DFT results

We ran r2SCAN meta-GGA on 121Sb Mössbauer spectroscopy of Fe5Sb(PO4)6 [P1, triclinic] and found that its isomeric shift of Sb referred to InSb is 9.39 mm/s, its Sb quadrupole coupling constant is -0.49 mm/s, its Vzz at the Sb nucleus is 1.11 ×10²¹ V/m² and its Sb quadrupolar asymmetry parameter ηQ is 0.84.